Simulation summary

compound  theory  remark  result
the Σ17 (223)[1-10] symmetric tilt grain boundary in fcc Au  r2SCAN + Landauer transport  this method missed its lab check  area-normalized resistance 0.203 fΩ m²; R̄ 14.8 %; Landauer G/A 0.7261 ×10¹⁵ S/m²
Σ3 (77-5)/(-1 -1 11)[1-10] asymmetric tilt grain boundary in rock-salt TiN  r2SCAN + Landauer transport  this method missed its lab check on pure metals' clean boundaries; may not be converged  area-normalized resistance 1.96 fΩ m²; mean electron reflection probability for incidence from the (775̄) grain 72.6 %; mean electron reflection probability for incidence from the (1̄ 1̄ 11) grain 68.5 %; Landauer G/A 0.3600 ×10¹⁵ S/m²